DFT results

Q: What does r2SCAN+rVV10 give for a gain peak (mostly the O-H stretch of weakly hydrogen-bonded OH bonded to Hf and Si) in the infrared difference spectrum (after less before, reacting groups only, field normal to the surface, 20 cm-1 line width) of the step (O)2HfCl2* + H2O → (O)2HfCl(OH)* + HCl (earlier: HfCl4 binds at O-H and loses Cl as HCl, then the grafted group loses Cl as HCl to another O-H) on a-SiO₂ terminated by OH at an areal density of 4.1 nm⁻² (in-plane cell area of 1.5 nm²) (remark: such values missed their lab check in r2SCAN+rVV10; one small patch, and a learned potential made the glass; the product may have lower forms)?
A: The harmonic normal-mode frequency is 3637 cm-1.

Q: What does GGA-PBEsol give for the band of the antisymmetric W-F stretch of F bonded to W (one mode per cell) at the reacting site before the step O-H* + O-WF5* → (O)2WF4* + HF (earlier: WF6 binds at O-H and loses F as HF) on a-InGaZnO₄ terminated by OH at an areal density of 6.9 nm⁻² (in-plane cell area of 1.2 nm²) (remark: such values missed their lab check in r2SCAN+rVV10; one small patch, and a learned potential made the glass)?
A: The harmonic normal-mode frequency is 584 cm-1.

Q: What does r2SCAN+rVV10 give for the band of the symmetric C-H stretch of CH2 bonded to C and Zn (mixed with the C-H stretch of CH3 bonded to C; one mode per cell) at the reacting site after the step ZnEt2 → ZnEt* + Et* on Ru(0001) with a (2×2) O adlayer at quarter-monolayer coverage in hcp hollows (in-plane cell area of 1.0 nm²) (remark: such values missed their lab check in r2SCAN+rVV10; the product may have lower forms)?
A: The harmonic normal-mode frequency is 3017 cm-1, the anharmonic vibrational frequency in the Morse approximation is 2885 cm-1 and the harmonic wavenumber ν̃ of the deuterated analogue (D instead of H) is 2190 cm-1.

Task: estimate the r2SCAN+rVV10 result for a gain peak (mostly the antisymmetric deformation of CH3 bonded to Si) in the infrared difference spectrum (after less before, reacting groups only, field normal to the surface, 20 cm-1 line width) of the step N-H* + SiMe3Cl → N-SiMe3* + HCl on β-Si3N4(0001) with 6.0 NH2 and 6.0 NH per nm² (1.5 nm² cell) (remark: such values missed their lab check in r2SCAN+rVV10; the product may have lower forms).
Answer: harmonic normal-mode frequency 1461 cm-1